Computed values

| Crystal | Space group | System | Theory | Result |
|---|---|---|---|---|
| Sc4CuTe | P21/m | - | HISS | D(E) averaged from about 0.4 eV below to about 0.4 eV above EF 0.596 states/eV per atom |
| Ba4LaSn3O12 | Im-3m, No. 229 | neutral oxygen vacancy (next to 1 Sn), supercell size: 40 atoms | PBEsol | D(E) averaged from about 0.4 eV below to about 0.4 eV above EF 0.000 states/eV per atom |
| Pd2Ge | P31m, No. 157 | palladium-site bismuth (11-fold site), 1-in-18 replacement | optB88-vdW | D(E) averaged from about 0.4 eV below to about 0.4 eV above EF 0.254 states/eV per atom |
| La2Mn3RhP4 | P-4m2, No. 115 | - | PBEsol | D(E) averaged from about 0.4 eV below to about 0.4 eV above EF 0.740 states/eV per atom |
| V5B6 | Cmmm, No. 65 | vanadium-site manganese (site 2 of 3), 1-in-20 replacement | PBEsol | D(E) averaged from about 0.4 eV below to about 0.4 eV above EF 0.413 states/eV per atom; spin polarization near EF 2.06 %; cell spin magnetic moment 0.608 Bohr magnetons; maximum site-projected spin moment 0.498 Bohr magnetons |
| Rh4SiP | R-3m, No. 166 | phosphorus-site arsenic, 1-in-4 replacement | HISS | D(E) averaged from about 0.4 eV below to about 0.4 eV above EF 0.329 states/eV per atom |
| Pd8SeS | P-4 | - | LDA | D(E) averaged from about 0.4 eV below to about 0.4 eV above EF 0.619 states/eV per atom |
| SrMg2Sn2 | Cmme, No. 67 | tin-site germanium (4-fold site), 1-in-12 replacement | PBEsol | D(E) averaged from about 0.4 eV below to about 0.4 eV above EF 0.229 states/eV per atom |